First-principles data

At the HSE level, a neutral S vacancy (site 1 of 2) in Y8CP3S4 [R-3m] (32-atom cell) shows a DOS within ~0.4 eV of E_F of 0.286 states/eV per atom. At the SevenNet-0 (machine-learned potential) level, the neutral Pt vacancy (site 3 of 4) in HfPt9Sn2 [No. 123] (24-atom cell, from the pure elements) shows an E_f of 0.63 eV. At the GGA-PBEsol level, Ta5W4Pt [No. 123] shows a wavenumber of the lowest-lying optical phonon at the Brillouin zone centre (negative if imaginary) of 42.14 cm⁻¹. According to r²SCAN, the neutral Si vacancy in NbMoSi [No. 62] (24-atom cell) has a DOS within ~0.4 eV of E_F of 0.627 states/eV per atom.